Crystal; Symmetry; System; Theory; Remark; Result
polar orthorhombic (Pca21) HfO2 with Al on 6.25% of the cation sites and compensating vacancies on 1.56% of the O sites; -; clamped to the polar phase's (001) plane at +1% biaxial strain, in its own lowest orientation, one quasi-random Hf30Al2O63 cell; HSE06 on r2SCAN+rVV10 geometries; not checked against measurements; calculated band gap (counting any defect levels) 5.36 eV
conversion of Mo(C6H6)* to C6H6* and Mo* on the oxygen-covered (10.7 atoms/nm²) (110) face of molybdenum; -; lateral cell area: 1.12 nm²; RPBE//rev-vdW-DF2; "this method puts whole depositions too far uphill; the layer rearranges into a higher form than its reference, and a lower one may exist; the layer has a lower arrangement that the search missed"; reaction energy (each species adsorbed separately) 1.57 eV
InGaZnO4 in the amorphous phase; -; "Zn atom (bonded to 4 O; 3.21 Å from the defect) at interstitial H (charge -1; as H on metal; nearest metals Zn at 1.6 Å, Zn at 1.7 Å, Zn at 3.0 Å, Ga at 3.1 Å and Zn at 3.2 Å)"; r2SCAN meta-GGA; "not checked against measurements; a learned potential made the glass; usually not the lowest form at this charge; without the cell's charged background, about 0.2 eV higher per unit of positive charge; with the core hole its sign may differ"; "initial-state Zn 1s binding-energy shift (relative to its element's mean in the defect-free film) -0.10 eV; initial-state Zn 1s binding-energy shift (relative to the same atom without the defect) -0.11 eV"
monoclinic HfO2; #14; F dopant on an O site (F_O), O_3c site, defect charge +1, N_def = 1×10²⁰ cm⁻³, scattering by carriers omitted, directional average; PBEsol (partly with r2SCAN force constants) + T-matrix and Boltzmann transport; "the same calculation in r2SCAN missed its lab check on dopants that give free carriers; the defect's scattering is probably a little low; the host's anharmonic force constants fit less well than usual"; lattice thermal conductivity at 300 K (with only the defect's force-constant change) 12.7 W/(m K)
Cl/Pd(110) with 4.7 Cl atoms nm⁻² adsorbed on the originally clean surface; -; removal of one surface atom as Pd(g), A = 0.86 nm² per surface cell; RPBE//r2SCAN+rVV10; "not checked against measurements; an upper bound; its electronic state is in doubt; r2SCAN+rVV10's magnetism here may be an artefact"; removal energy (at the easiest site found, with any ligands taken from the surface) 3.36 eV
CH2CHCH2 on the Al-terminated (001) surface of θ-phase CuAl2; -; -; rev-vdW-DF2; -; "net Bader charge on the adsorbate -1.97 e; work function change on adsorption (one adsorbate per 1.46 nm²) 0.05 eV; highest harmonic wavenumber of the adsorbate 2935 cm-1"
gaseous AlCl2(SMe); -; name: dichloro(methanethiolato)aluminium; ωB97M-V//ωB97X-D3(BJ); -; "Al 3s share of the extra electron's orbital in the relaxed anion 33 %; Al 3p share of the extra electron's orbital in the relaxed anion 29 %; Cl 3p share of the extra electron's orbital in the relaxed anion 14 %; S 3p share of the extra electron's orbital in the relaxed anion 12 %; share of the extra electron's orbital in the relaxed anion that lies outside the free atoms' occupied shells 10 %; root-mean-square radius of the extra electron's orbital in the relaxed anion 2.1 Å"
gas-phase reaction ZrCl3(NSi2H6) → ZrCl3 + NSi2H6; -; NSi2H6: disilylamido; a collision-limit estimate on ωB97M-V//PBE0-D3(BJ); not checked against measurements; "log10 of an upper bound on the high-pressure rate constant in s⁻¹ (200 °C) -29.7; log10 of an upper bound on the high-pressure rate constant in s⁻¹ (300 °C) -21.1; log10 of an upper bound on the high-pressure rate constant in s⁻¹ (400 °C) -15.1"
polar orthorhombic ZrO2 (space group 29) with cation-site Zn at 3.12% and compensating O vacancies on 1.56% of the O sublattice; -; fully relaxed, single Zr31ZnO63 SQS; HSE06 hybrid DFT; not checked against measurements; mean optical permittivity 4.63
freestanding (100)-oriented tetragonal ZrO2 (P42/nmc) thin film with a thickness of 10 cation layers; -; Miller indices referred to a 3.6 × 3.6 × 5.2 Å cell, clean surface; r2SCAN+rVV10; "not checked against measurements; it may have no barrier to the lower form; only metastable"; "spacing between cation layers 1 and 2 (counted from the surface, mean of both faces) 1.506 Å; spacing between cation layers 2 and 3 (counted from the surface, mean of both faces) 1.966 Å; spacing between cation layers 3 and 4 (counted from the surface, mean of both faces) 1.748 Å; spacing between cation layers 4 and 5 (counted from the surface, mean of both faces) 1.825 Å; spacing between cation layers 5 and 6 (counted from the surface, mean of both faces) 1.785 Å"
ZrO2 in the polar orthorhombic Pca2_1 structure with Ga replacing 3.12% and Sc replacing 3.12% of the cations, charge-balanced by vacancies on 1.56% of the O sites; -; no applied stress, one quasirandom Zr30GaScO63 supercell, lowest-energy route found for polarity inversion of 32 f.u., path unconstrained; r2SCAN+rVV10; not checked against measurements; switching barrier 29.9 meV per formula unit
gas-phase oxidative addition Ir(C2H4)Cp + CH3OH → IrH(C2H4)(CH3O)Cp; -; -; transition-state theory with Eckart tunneling on ωB97M-V//ωB97X-D3(BJ); "this method missed its lab check on rates; overstated, as the saddle lies below the reactants; may be far slower at low pressure"; "log10 of the rate constant in cm³ molecule⁻¹ s⁻¹ (100 °C, high-pressure limit) -14.5; log10 of the rate constant in cm³ molecule⁻¹ s⁻¹ (200 °C, high-pressure limit) -14.5; log10 of the rate constant in cm³ molecule⁻¹ s⁻¹ (300 °C, high-pressure limit) -14.5; log10 of the rate constant in cm³ molecule⁻¹ s⁻¹ (400 °C, high-pressure limit) -14.5"